beta-CSi, Si-on-C antisite defect (Si_C), in its lowest form at each charge / r2SCAN meta-GGA (remark: not checked against measurements) / lowest principal value of the defect elastic dipole, q = +1, Fermi energy at the valence-band maximum (expansion positive): 15.4 eV / middle eigenvalue of the elastic dipole tensor, charge state +1, EF at the valence band maximum (positive for lattice expansion): 24.1 eV / largest elastic dipole eigenvalue at charge +1, Fermi energy at the valence-band maximum (positive if the lattice expands): 24.1 eV
baddeleyite-type HfO2, Al–H complex (Al_Hf–H_i), in its lowest form at each charge / DD-r²SCAN (remark: not checked against measurements) / lowest eigenvalue of the elastic dipole tensor in charge state 0 (positive for lattice expansion): -11.6 eV / intermediate principal elastic dipole component, charge 0 (sign convention: positive = expansive): -3.8 eV / highest principal component of the elastic dipole tensor, P_max (charge state 0, positive for expansion of the host): 2.2 eV